HSE06 (partly with r2SCAN force constants) + T-matrix and Boltzmann transport predicts that a lanthanum substitutional on silicon (La_{Si}) in 4H-SiC (4H polytype, quasicubic silicon site, -1 charge state, defect density 1 × 10²⁰ cm⁻³, without phonon-electron scattering, orientational average) (remark: the same calculation in r2SCAN missed its lab check on dopants that give free carriers; the defect's scattering is probably a little low; from a small supercell, whose images affect the defect strongly) has a phonon thermal conductivity at 300 K with mean free paths limited to 20 nm by boundary scattering of 25.3 W/(m K), a phonon thermal conductivity at 300 K with mean free paths limited to 100 nm by boundary scattering of 53.0 W/(m K) and a phonon thermal conductivity at 300 K with mean free paths limited to 1000 nm by boundary scattering of 80.3 W/(m K).